{"compound": "rhombohedral HgMgO₂", "space_group": "No. 166", "method": "HSE06", "magnetization M [μ_B/atom]": 0.0}
{"compound": "monoclinic Na₂RbB₃O₆", "space_group": "No. 9", "method": "r2SCAN", "magnetization M [μ_B/atom]": 0.0}
{"compound": "Sc3IF8", "space_group": "I4mm", "method": "r2SCAN", "magnetization M [μ_B/atom]": 0.0}
{"compound": "tetragonal barium acetylide", "space_group": "No. 139", "method": "HSE06", "magnetization M [μ_B/atom]": 0.0}